Calculated properties

Formula	System	Theory	Remark	Reaction threshold energy from thermochemistry at 0 K [eV]
the gas-phase dissociative electron attachment e⁻ + ScCl2 → ScCl + Cl⁻	-	B2GP-PLYP-D3(BJ)//ωB97X-D3(BJ)	not checked against measurements; a ground state's spin is unsure	1.45
dissociative (e,2e) reaction of gas-phase SiHF2Cl leading to neutral SiHFCl and the F⁺ ion	-	r²SCAN-D4//ωB97X-D3(BJ)	not checked against measurements	24.18
the gas-phase dissociative ionization e⁻ + WOBr4 → WBr4 + O⁺ + 2 e⁻	-	CCSD(T)//ωB97X-D3(BJ)	not checked against measurements; some of this molecule's thresholds have a large triples correction	19.47
the gas-phase dissociative electron attachment e⁻ + TaF3 → TaF2 + F⁻	-	B2GP-PLYP-D3(BJ)//ωB97X-D3(BJ)	not checked against measurements; a ground state's spin is unsure	3.25
the gas-phase dissociative electron attachment e⁻ + Ru(allyl)2(cod) → Ru(allyl)(cod) + allyl⁻	cod: 1,5-cyclooctadiene	r²SCAN-D4//ωB97X-D3(BJ)	not checked against measurements	1.85
the gas-phase ion-pair formation e⁻ + ZnCl2(OMe2) → ZnCl2⁻ + Me2O⁺ + e⁻	-	PBE0-D3(BJ)//ωB97X-D3(BJ)	not checked against measurements	9.14
H⁻ production by DEA to gas-phase CoH2Cl with CoHCl as the neutral fragment	-	ωB97M-V//ωB97X-D3(BJ)	not checked against measurements; unsure, as CCSD(T) disagrees; a ground state's spin is unsure; a species has a lower, rearranged form	-0.07
dissociative ionization of gaseous Rh(SiH3)(CO)3 by electron impact to give Rh(CO)3 + SiH3⁺ + 2 e⁻	-	r²SCAN-D4//ωB97X-D3(BJ)	not checked against measurements	11.05
neutral loss of CO on electron ionization of gaseous CoH(CO)3 (products: CoH(CO)2⁺ + CO + 2 e⁻)	-	CCSD(T)//ωB97X-D3(BJ)	not checked against measurements; some of this molecule's thresholds have a large triples correction	9.30
gas-phase dissociative electron attachment e⁻ + Se(OEt) → Se + OEt⁻	-	CCSD(T)//ωB97X-D3(BJ)	not checked against measurements	0.73
dissociative (e,2e) reaction of gas-phase GeOCl leading to neutral GeCl and the O⁺ ion	-	ωB97M-V//ωB97X-D3(BJ)	not checked against measurements	17.72
the gas-phase dissociative electron attachment e⁻ + BF2(OH2) → BF(OH2)⁻ (as loosely held pieces) + F	-	ωB97M-V//ωB97X-D3(BJ)	not checked against measurements	2.62